First-principles data

| Crystal | Space group | Method | Result |
|---|---|---|---|
| Hf<sub>5</sub>Si<sub>3</sub>N | P6<sub>3</sub>/mcm | r²SCAN | field gradient Vzz (Si) 3.72 ×10²¹ V/m²; field gradient's asymmetry (Si) 0.72; field gradient Vzz (N) -1.52 ×10²¹ V/m²; field gradient's asymmetry (N) 0.00; quadrupole coupling size (N) 0.753 MHz; highest NQR line (N) 0.565 MHz |
| Gd<sub>3</sub>WB<sub>7</sub> | Cmcm | r²SCAN | field gradient Vzz (W) 21.6 ×10²¹ V/m²; field gradient's asymmetry (W) 0.02 |